| Formula | Space group | System | Theory | Remark | Result |
|---|---|---|---|---|---|
| trigonal Ga₄NP₂As | P3m1, no. 156 | P3m1 chemical order, 20% hetero-pairs | DFT-r2SCAN | - | density of states N(E) averaged over approximately EF ± 0.4 eV 0.050 states/eV per atom |
| tetragonal Fe₅B₂Si | I4/mcm, no. 140 | uniaxial strain ∥ [100]: +0.8% | DFT-PBEsol | - | density of states N(E) averaged over approximately EF ± 0.4 eV 0.924 states/eV per atom; DOS spin polarization near EF -40.99 %; maximum atom-resolved spin moment 1.863 μ_B; strain energy Es 0.501 meV per atom; uniaxial stress σ (positive in tension) 1.946 GPa |
| monoclinic YTiTa₂O₈ | P2, no. 3 | - | DFT-PBEsol | - | density of states N(E) averaged over approximately EF ± 0.4 eV 0.339 states/eV per atom; DOS spin polarization near EF 77.60 %; maximum atom-resolved spin moment 0.728 μ_B |
| tetragonal TaMnIrRh | I4̄m2, no. 119 | - | PBEsol+SOC | - | density of states N(E) averaged over approximately EF ± 0.4 eV 0.848 states/eV per atom; maximum atom-resolved spin moment 2.611 μ_B; largest magnitude of the atomic orbital moment μL 0.042 μ_B |
| monoclinic Au₂SiTe₃ | Cm, no. 8 | - | optB88-vdW | - | density of states N(E) averaged over approximately EF ± 0.4 eV 0.403 states/eV per atom |
| orthorhombic HfZrV₆Ge₄ | Amm2, no. 38 | - | DFT-r2SCAN | - | density of states N(E) averaged over approximately EF ± 0.4 eV 0.492 states/eV per atom |
| orthorhombic molybdenum monoarsenide | Cmcm, no. 63 | keeping the NbAs lattice | DFT-r2SCAN | - | density of states N(E) averaged over approximately EF ± 0.4 eV 0.747 states/eV per atom; isotropic shear modulus μ (Hill approximation) 54.37 GPa; E_Hill 142.3 GPa; polycrystalline Poisson's ratio ν (Hill average) 0.309; aggregate compressional wave velocity VP 4.883 km/s; isotropic aggregate VS 2.568 km/s |
| hexagonal Sc₃SnP₂ | P6₃/mmc, no. 194 | - | DFT-HSE06 | - | density of states N(E) averaged over approximately EF ± 0.4 eV 0.216 states/eV per atom; isotropic shear modulus μ (Hill approximation) 58.55 GPa; E_Hill 143.8 GPa; C11 155.2 GPa; C12 48.23 GPa; C13 55.58 GPa |
| orthorhombic SrMnRhAs₂ | F222, no. 22 | - | MS-B86bl | - | density of states N(E) averaged over approximately EF ± 0.4 eV 0.477 states/eV per atom; maximum atom-resolved spin moment 3.107 μ_B |
| hexagonal HfPd₆Ge₆ | P6/mmm, no. 191 | - | DFT-PBEsol | - | density of states N(E) averaged over approximately EF ± 0.4 eV 0.494 states/eV per atom |
| orthorhombic CuAg₃V₄O₁₂ | Immm, no. 71 | (001) plane strained biaxially by +3% | DFT-r2SCAN | doubtful: the average over energy may be far from the value at the Fermi level itself, and can even change the other way | density of states N(E) averaged over approximately EF ± 0.4 eV 0.377 states/eV per atom |
| orthorhombic RuAl₂ | Pnma, no. 62 | - | DFT-PBEsol | - | density of states N(E) averaged over approximately EF ± 0.4 eV 0.384 states/eV per atom; isotropic shear modulus μ (Hill approximation) 88.00 GPa; E_Hill 225.8 GPa; energy relative to the Fddd phase 92.57 meV per atom; polycrystalline Poisson's ratio ν (Hill average) 0.283; aggregate compressional wave velocity VP 6.840 km/s |
| monoclinic TiTa₃SSe₇ | Pm, no. 6 | - | optB88-vdW | - | density of states N(E) averaged over approximately EF ± 0.4 eV 0.665 states/eV per atom |
| orthorhombic NbW₂MoS₈ | Pmm2, no. 25 | shear strain of +2.4% between the [001] and [100] directions | r²SCAN+D3(BJ) | - | density of states N(E) averaged over approximately EF ± 0.4 eV 0.265 states/eV per atom; strain energy Es 2.796 meV per atom; τ 2.068 GPa |
| Ti5Mo6Cu | Immm | - | BEEF-vdW | - | density of states N(E) averaged over approximately EF ± 0.4 eV 1.260 states/eV per atom |
| TaWCo4 | P-3m1 | - | AM05 | - | density of states N(E) averaged over approximately EF ± 0.4 eV 1.464 states/eV per atom |